{"formula": "gaseous GeClI3", "case": "name: chlorotriiodogermane", "xc": "ωB97M-V without VV10//ωB97X-D3(BJ)", "permanent electric dipole moment [D]": 0.82}
{"formula": "4H-SiC", "case": "Bi_C, Wyckoff site 2b, coordination number 4 with Si ligands, mean distance 1.88 Å, optimal growth conditions for this dopant, elemental-referenced chemical potentials 0 eV (Bi) and -0.59 eV (C)", "xc": "r2SCAN with HSE06 band edges", "remark": "not converged with the cell's size; not checked against measurements", "E_f(q = +2, EF = E_VBM) [eV]": 6.39, "E_f(q = +1, EF = E_VBM) [eV]": 6.74, "E_f(q = 0, EF = E_VBM) [eV]": 9.64, "E_f(q = -1, EF = E_VBM) [eV]": 13.02, "defect formation energy at mid-gap [eV]": 8.31}